Computed values

bixbyite In2O3 (Ia-3), Ga on In's site next to interstitial O, charge +1, spin 1/2, on the In site with 6 O at a mean 2.19 Å, about C1 symmetry, nucleus: In with 6 O at 2.13 to 2.24 Å, 4.7 Å from the atom with the most spin; PBEsol on HSE06 geometries; ¹¹⁵In nuclear quadrupole coupling constant: -86.8 MHz; ∫(ρ↑ − ρ↓) dV over the atom's Voronoi cell: 0.002 electrons